Calculated properties

Q: What does PET-OMat-S (machine-learned potential) give for zinc-blende SiGe [F-43m]?
A: The isotropic shear modulus μ (Hill approximation) is 53.24 GPa, the polycrystalline Young's modulus (Hill) is 128.3 GPa, the structural energy difference relative to the Pm form is -0.99 meV per atom, the Hill-averaged Poisson ratio is 0.205, the calculated Vickers hardness (empirical relation) is 8.039 GPa and the longitudinal sound speed in the polycrystalline material is 6.135 km/s.

Task: estimate the GGA-PBEsol result for niobium arsenide (NbAs) [I41md] (remark: doubtful).
Answer: isotropic shear modulus μ (Hill approximation) 73.14 GPa, polycrystalline Young's modulus (Hill) 193.0 GPa, c11 289.7 GPa, c12 149.1 GPa, c13 132.1 GPa and c33 217.7 GPa

Task: estimate the PET-OMat-S (machine-learned potential) result for W2MoO9 [P4/mmm].
Answer: isotropic shear modulus μ (Hill approximation) 130.0 GPa, polycrystalline Young's modulus (Hill) 323.4 GPa, c11 572.5 GPa, c12 27.78 GPa, c13 32.01 GPa and c33 567.6 GPa

Task: estimate the PET-OMat-S (machine-learned potential) result for K3NaAg8 [P3m1].
Answer: isotropic shear modulus μ (Hill approximation) 14.55 GPa, polycrystalline Young's modulus (Hill) 37.77 GPa, c11 53.99 GPa, c12 24.98 GPa, c13 19.21 GPa and c33 47.67 GPa

Task: estimate the MACE-MPA-0 (machine-learned potential) result for MgCu3O4 [P3m1].
Answer: isotropic shear modulus μ (Hill approximation) 21.59 GPa, polycrystalline Young's modulus (Hill) 61.29 GPa, c11 168.7 GPa, c12 130.8 GPa, c13 100.2 GPa and c33 153.8 GPa

Task: estimate the SevenNet-l3i5 (machine-learned potential) result for MgCdZn2Se4 [P3m1].
Answer: isotropic shear modulus μ (Hill approximation) 16.80 GPa, polycrystalline Young's modulus (Hill) 45.12 GPa, c11 69.49 GPa, c12 38.04 GPa, c13 32.47 GPa and c33 87.70 GPa

Q: What does PET-MAD-S 1.6 (machine-learned potential) give for fcc palladium?
A: The isotropic shear modulus μ (Hill approximation) is 39.28 GPa, the polycrystalline Young's modulus (Hill) is 109.6 GPa, the c11 is 199.1 GPa, the c12 is 161.7 GPa, the c44 is 64.26 GPa and the Hill-averaged Poisson ratio is 0.395.
In experiments on it, the shear modulus is 44.1 GPa (polycrystal, 293 K), the Young's modulus is 112 GPa (fcc, 298 K), the C11 is 222.13 GPa (single crystal, 293 K, ultrasonic), the C12 is 176.1 GPa (0 K, adiabatic), the C44 is 71.1 GPa (single crystal) and the Poisson's ratio is 0.39 (296 K, annealed).

Q: What does PET-OMat-S (machine-learned potential) give for NiZnS2 [C2/m]?
A: The isotropic shear modulus μ (Hill approximation) is 25.33 GPa, the polycrystalline Young's modulus (Hill) is 66.26 GPa, the Hill-averaged Poisson ratio is 0.308, the longitudinal sound speed in the polycrystalline material is 4.422 km/s, the polycrystalline transverse sound velocity is 2.329 km/s and the θD^el is 303.1 K.

Task: estimate the MACE-MPA-0 (machine-learned potential) result for SiGe5Sb8 [Pm].
Answer: isotropic shear modulus μ (Hill approximation) 8.99 GPa, polycrystalline Young's modulus (Hill) 23.50 GPa, Hill-averaged Poisson ratio 0.307, longitudinal sound speed in the polycrystalline material 2.530 km/s, polycrystalline transverse sound velocity 1.335 km/s and θD^el 139.8 K

Q: What does GFN1-xTB (tight binding) give for niobium (Nb) [Im-3m]?
A: The isotropic shear modulus μ (Hill approximation) is 35.92 GPa, the polycrystalline Young's modulus (Hill) is 96.13 GPa, the c11 is 140.7 GPa, the c12 is 78.10 GPa, the c44 is 39.37 GPa and the Hill-averaged Poisson ratio is 0.338.
In the lab, Nb (Im-3m) shows a shear modulus of 37.5 GPa (bcc), a Young's modulus of 104.9 GPa (bcc, polycrystal, 298 K), a C11 of 246 GPa (cubic, single crystal, 298 K), a C12 of 138.7 GPa (single crystal, 300 K), a C44 of 28.4 GPa (single crystal, 298 K) and a Poisson's ratio of 0.38 (annealed).

Task: estimate the GGA-PBE result for L12 LaPb3.
Answer: isotropic shear modulus μ (Hill approximation) 20.75 GPa, polycrystalline Young's modulus (Hill) 54.34 GPa, c11 66.57 GPa, c12 37.86 GPa, c44 26.57 GPa and Hill-averaged Poisson ratio 0.309

Task: estimate the MACE-MPA-0 (machine-learned potential) result for barium indium tantalate (Ba2InTaO6) [P4/mmm].
Answer: isotropic shear modulus μ (Hill approximation) 79.52 GPa, polycrystalline Young's modulus (Hill) 199.6 GPa, c11 270.1 GPa, c12 83.33 GPa, c13 76.81 GPa and c33 214.9 GPa

Q: What does PET-OMat-S (machine-learned potential) give for Be4Zn4S7Se [P3m1]?
A: The isotropic shear modulus μ (Hill approximation) is 40.12 GPa, the polycrystalline Young's modulus (Hill) is 102.2 GPa, the c11 is 125.8 GPa, the c12 is 48.31 GPa, the c13 is 40.19 GPa and the c33 is 171.6 GPa.

Q: What does optB88-vdW give for TiPdSn [F-43m] (on the lattice of HfPdSn)?
A: The isotropic shear modulus μ (Hill approximation) is 36.96 GPa, the polycrystalline Young's modulus (Hill) is 96.23 GPa, the c11 is 118.2 GPa, the c12 is 62.37 GPa and the c44 is 44.58 GPa.

Task: estimate the PET-MAD-S 1.6 (machine-learned potential) result for ZrWC2 [Pmm2].
Answer: isotropic shear modulus μ (Hill approximation) 137.1 GPa, polycrystalline Young's modulus (Hill) 349.5 GPa, Hill-averaged Poisson ratio 0.274, longitudinal sound speed in the polycrystalline material 6.492 km/s, polycrystalline transverse sound velocity 3.621 km/s and θD^el 526.2 K

Q: What does rigid-ion Morse (force field) give for Ba3SnTi2O9 [Amm2] (remark: doubtful)?
A: The isotropic shear modulus μ (Hill approximation) is 90.63 GPa, the polycrystalline Young's modulus (Hill) is 228.5 GPa, the Hill-averaged Poisson ratio is 0.261, the longitudinal sound speed in the polycrystalline material is 6.593 km/s, the polycrystalline transverse sound velocity is 3.751 km/s and the θD^el is 524.7 K.

Q: What does GFN1-xTB (tight binding) give for ZrMoS4 [P-6m2] (remark: doubtful: it relaxed to a cell whose proportions differ from the given one's by over 8%)?
A: The isotropic shear modulus μ (Hill approximation) is 20.27 GPa, the polycrystalline Young's modulus (Hill) is 53.96 GPa, the c11 is 128.2 GPa, the c12 is 54.92 GPa and the c13 is 16.95 GPa.

Task: estimate the MEAM (force field) result for MnCoNi6 [Pmm2].
Answer: isotropic shear modulus μ (Hill approximation) 82.93 GPa and polycrystalline Young's modulus (Hill) 216.8 GPa

Task: estimate the r2SCAN meta-GGA result for CsCl-type ZnTi.
Answer: isotropic shear modulus μ (Hill approximation) 55.00 GPa, polycrystalline Young's modulus (Hill) 144.0 GPa, c11 151.0 GPa, c12 112.9 GPa, c44 107.9 GPa and Hill-averaged Poisson ratio 0.309

Q: What does MEAM (force field) give for Fe4Co3Ni [Im-3m]?
A: The isotropic shear modulus μ (Hill approximation) is 68.54 GPa, the polycrystalline Young's modulus (Hill) is 185.5 GPa, the c11 is 236.2 GPa, the c12 is 198.3 GPa and the c44 is 149.6 GPa.

Q: What does PET-OMAD-S (machine-learned potential) give for AuLi3 [Pm-3m]?
A: The isotropic shear modulus μ (Hill approximation) is 13.58 GPa, the polycrystalline Young's modulus (Hill) is 35.58 GPa, the c11 is 41.56 GPa, the c12 is 26.04 GPa and the c44 is 19.74 GPa.

Task: estimate the GGA-PBE result for KAgSnF6 [F-43m].
Answer: isotropic shear modulus μ (Hill approximation) 8.07 GPa, polycrystalline Young's modulus (Hill) 22.49 GPa, c11 56.95 GPa, c12 24.37 GPa and c44 4.83 GPa

Q: What does Stillinger-Weber (force field) give for cadmium sulfide (CdS) [F-43m] (at the lattice parameters of CdSe)?
A: The isotropic shear modulus μ (Hill approximation) is 36.02 GPa, the polycrystalline Young's modulus (Hill) is 85.14 GPa, the c11 is 84.88 GPa, the c12 is 24.45 GPa, the c44 is 40.51 GPa and the Hill-averaged Poisson ratio is 0.182.
As measured, unstrained CdS (P63mc) has a Young's modulus of 42 GPa. As measured, unstrained CdS (hexagonal, P63mc) has a shear modulus of 15 GPa (293 K, polycrystal average from single-crystal data) and a Poisson's ratio of 0.38 (293 K, polycrystal average from single-crystal data).

Task: estimate the MACE-MPA-0 (machine-learned potential) result for ZrSiC2 [P3m1].
Answer: isotropic shear modulus μ (Hill approximation) 28.33 GPa, polycrystalline Young's modulus (Hill) 79.81 GPa, c11 205.2 GPa, c12 112.5 GPa, c13 109.0 GPa and c33 240.9 GPa